crystal, symmetry, case, method, formation energy with Fermi level at valence band top (charge +1) [eV], formation energy with Fermi level at valence band top (charge 0) [eV]
Pb5ZrTi4O15, Cmm2, "Eu replacing Pb (EuPb), 4e site at (0, 0.2, -0.01), most favorable growth conditions for the defect", r2SCAN with HSE06 band edges, -1.46, 0.15